r2SCAN+rVV10 run on F2 O3 Si2 (Cc) finished: enthalpy of formation = -3.2 eV/atom